According to harmonic transition-state theory on optB88-vdW//rev-vdW-DF2, the reaction HCOOH* → HCOO* + H* on Ru(10-15) precovered with 5.9 C2H5 per nm² (1.35 nm² cell) (remark: the same calculation in rev-vdW-DF2 missed its lab check on clean surfaces' barriers; the layer rearranges into a lower form than its reference; the layer rearranges into a higher form than its reference, and a lower one may exist; the layer has a lower arrangement that the search missed; the search may have missed a lower arrangement of the layer) has a lg(k_rev/s⁻¹) at 300 °C, site-normalised, unit coverages of 2.9.
At the PBE0-D3(BJ)/SMD//B3LYP-D4 level, the aqueous oxidation of the Ge-Si bond of GeH2(SiH3)-SiH3 (a cluster model of SiGe) by H2O2 (6 further explicit waters, etchant at 1 mol/L, multistep oxidation) (remark: this method missed its lab check; a lower path may exist; ωB97M-V's barriers for Ge and SiGe are far above those from measured etch rates) shows a largest free energy barrier at 25 °C measured from the reactants or any preceding minimum of 123.3 kJ/mol and a per-bond log10 TST rate (rate in s⁻¹) for 1 M etchant at T = 25 °C of -8.8.
At the r2SCAN level, an O atom (bonded to 2 In and 2 Zn; to 1 In and 2 Zn without the defect; 2.57 Å from the defect) at interstitial H (charge -1; as H on metal; nearest metals Zn at 1.7 Å, In at 1.9 Å, Zn at 2.2 Å, Zn at 3.3 Å and In at 3.5 Å) in amorphous 5:1:6 indium-gallium-zinc oxide (remark: such values missed their lab check; a learned potential made the glass; usually not the lowest form at this charge) shows a ¹⁷O C_Q of 2.76 MHz and an EFG tensor asymmetry of 0.56.
At the r2SCAN+rVV10//rev-vdW-DF2 level, Zr(C2H5)F3 adsorbed on Al-terminated D023-ZrAl3(110) (remark: the same calculation in rev-vdW-DF2 missed its lab check) shows a reaction energy to form it from solid zirconium and gaseous CH4, HF and H2 of -5.98 eV.
According to HSE06, Ag on Hf's site in HfZrO4 [Pc] (net spin 2 μB at charge +1 and 1 μB at charge 0, in a metastable form at charge 0) (remark: the same atoms are lower as another defect; such energies were too low in their lab check) has an Eem for electron capture at q = +1 (vertical, if radiative) of 3.79 eV.
According to r2SCAN + Landauer transport, Zn in the Σ = 5 (310) symmetric tilt boundary of fcc Al, tilt axis [001] (replacing Al, 0.99 solute atoms per nm²) (remark: this method missed its lab check on pure metals' clean boundaries; may not be converged) has an excess specific resistance relative to the clean boundary of 0.010 fΩ m², a Sharvin-corrected specific resistance of 0.355 fΩ m², an electron reflection coefficient R (mean) of 33.8 % and a conductance per area from the Landauer formula of 0.9513 ×10¹⁵ S/m².
At the r2SCAN ΔSCF on r2SCAN+rVV10 geometries level, an N atom (in a molecule with no bond to the surface; bonded to C and W; one of 2 alike) of intact adsorbed W(NtBu)2(NMe2)2 on low-cristobalite SiO2 (101) facet terminated by single silanols at 4.9/nm² (coverage = 0.61/nm2) (remark: not checked against measurements) shows a core-level N 1s binding-energy shift (relative to N bonded to C and W in gaseous W(NtBu)2(NMe2)2) of 0.62 eV, an initial-state part of the N 1s shift (relative to N bonded to C and W in gaseous W(NtBu)2(NMe2)2) of 1.14 eV and a final-state (screening) part of the N 1s shift (relative to N bonded to C and W in gaseous W(NtBu)2(NMe2)2) of -0.52 eV.
According to r2SCAN+rVV10 on rev-vdW-DF2 geometries, an ordered monolayer of the carboxylic acid C5H10O2 (R-COOH → RCOO* + ½ H2, R = butyl) on pristine RuAl(110) (2-molecule cell, 5.32 molecules/nm²) (remark: this kind of calculation missed its lab check; r2SCAN+rVV10's magnetism here may be an artefact; such changes were mostly too negative) has a work function difference (coated minus uncoated) of -1.65 eV.